W(NtBu)2(NMe2)2 adsorbed on bare rutile TiO2(110), coverage 0.65 per nm², intact
functional: r2SCAN+rVV10
remark: partly dissociated, with a bond stretched by over 18%; at best metastable, as a reacted form is lower in r2SCAN+rVV10
shortest bond from adsorbate W to surface O: 2.10 Å
shortest bond from adsorbate N to surface Ti: 2.06 Å
largest change in W-N bond length on adsorption: 0.494 Å
largest change in C-N bond length on adsorption: 0.031 Å
largest change in C-H bond length on adsorption: -0.012 Å